Calculated properties

Within r²SCAN with HSE06 band edges, Ge_Zn in ordered ZnSe₀.₂₅S₀.₇₅ (space group P-43m) (an ordered alloy, in the growth that favours it most, with chemical potentials relative to the elements of 0 eV for Ge and -1.23 eV for Zn) (remark: not checked against measurements) is found to have a defect formation energy at the valence band maximum (q = +2) of -1.36 eV, a defect formation energy at the valence band maximum (q = +1) of -0.06 eV, a defect formation energy at the valence band maximum (q = 0) of 1.37 eV, a defect formation energy at the valence band maximum (q = -1) of 4.58 eV, a defect formation energy at the valence band maximum (q = -2) of 7.93 eV and a ΔHf (EF = E_VBM + Eg/2) of 1.37 eV.